First-principles data

## CH2CHCHCH2/MoSi2(10-11) (hexagonal phase, Si termination)
rev-vdW-DF2 results
change in zero-point vibrational energy (ZPVE) upon adsorption: 0.06 eV
net atoms-in-molecules (AIM) charge of the adsorbate: -1.10 e
ΔΦ_ads at an area of 1.07 nm² per adsorbate: -0.42 eV
highest adsorbate normal-mode frequency (harmonic approximation): 3076 cm⁻¹

## Al(C2H5)2I* on Al/Cu-terminated η2-CuAl(001), Miller indices in the b < c < a setting
rev-vdW-DF2 results
change in zero-point vibrational energy (ZPVE) upon adsorption: 0 eV
net atoms-in-molecules (AIM) charge of the adsorbate: -0.31 e
ΔΦ_ads at an area of 1.23 nm² per adsorbate: -0.05 eV
highest adsorbate normal-mode frequency (harmonic approximation): 3012 cm⁻¹

## RuO3 on the mixed aluminum/ruthenium-terminated RuAl (110) surface
rev-vdW-DF2 results
remark: some starts fell apart, so it may be short-lived
change in zero-point vibrational energy (ZPVE) upon adsorption: 0.02 eV
net atoms-in-molecules (AIM) charge of the adsorbate: -2.37 e
ΔΦ_ads at an area of 1.01 nm² per adsorbate: 0.34 eV
highest adsorbate normal-mode frequency (harmonic approximation): 935 cm⁻¹

## Ni(iPr-dad)2 adsorbed on Al-terminated NiAl(100), iPr-dad: 1,4-diisopropyl-1,4-diazabutadiene
rev-vdW-DF2 results
change in zero-point vibrational energy (ZPVE) upon adsorption: -0.09 eV
net atoms-in-molecules (AIM) charge of the adsorbate: -2.48 e
ΔΦ_ads at an area of 1.49 nm² per adsorbate: -0.93 eV
highest adsorbate normal-mode frequency (harmonic approximation): 3070 cm⁻¹

## Ru(dmpd)2 adsorbed on Ru(0001), dmpd: 2,4-dimethylpentadienyl
rev-vdW-DF2 results
change in zero-point vibrational energy (ZPVE) upon adsorption: -0.15 eV
net atoms-in-molecules (AIM) charge of the adsorbate: -0.14 e